DFT results

GW (G0W0 from PBEsol) predicts that bromine-site iodine in RbBrCl2 (space group R-3m) (1 in 12) has a calculated largest eigenvalue gap in the neighborhood of the Fermi level of 4.739 eV and a calculated energy gap between occupied and unoccupied states of 4.739 eV.
PBEsol predicts that the Zr-Mn-Zn-Cu compound ZrMnZn2Cu2 (space group Imm2) has a volumetric mass density of 8.008 g/cm^3, a mean nearest-neighbour (NN) spacing of 2.579 Å, a cell parameter a of 4.915 Å, a lattice parameter b of 4.931 Å, a unit cell dimension c of 6.912 Å and an avg. distance from Zn to its 6 NNs of 2.457 Å.
PBEsol gives oxygen-site hydrogen (3-fold site) in YSeO3F (space group P2_1/c) (1 in 12) (remark: doubtful: the result may have an error that comes from the set-up or the analysis) a maximum site-projected spin moment of 0.177 Bohr magnetons.
PBEsol predicts that the (100) face of Ru-Ir-Cu-Al compound RuIr2Cu2Al4 (space group I-4m2) (8.1 Å film) has a surface energy γ of 0.51 J m⁻².
HSE06 gives ordered InP0.25As0.375Sb0.375 (space group Cm) a calculated energy gap between occupied and unoccupied states of 0.090 eV.
PBEsol predicts that a neutral native magnesium interstitial in magnesium zinc aluminum germanide Mg3ZnAl3Ge2 (space group P31m) (27-atom cell) has an electronic DOS in a window of about ±0.4 eV centered on the Fermi energy of 0.342 states/eV per atom.
r²SCAN predicts that ScTiSnN (space group P63mc) has an electronic DOS in a window of about ±0.4 eV centered on the Fermi energy of 0.487 states/eV per atom.
r²SCAN predicts that the barium copper bismuth sulfide Ba2Cu2BiS5 (space group C2/m) has a smallest interatomic separation of 2.265 Å.
PBEsol gives CaAu2In (space group Fm-3m) an electronic DOS in a window of about ±0.4 eV centered on the Fermi energy of 0.365 states/eV per atom.
HSE06 predicts that neutral antisite ruthenium on the silver sublattice in Nb-Mo-Ru-Ag compound Nb2MoRu4Ag (space group P4/mmm) (32-atom cell) has an electronic DOS in a window of about ±0.4 eV centered on the Fermi energy of 0.592 states/eV per atom.
PBEsol gives a neutral sulfur monovacancy in rubidium gold cadmium sulfide RbAuCdS2 (space group Pcca) (40-atom cell, from the pure elements) a ΔEf of 1.92 eV.
MACE-MPA-0 (machine-learned potential) predicts that BaZnS2 (space group P42/m) has an average volume per atom of 33.3 Å³ per atom.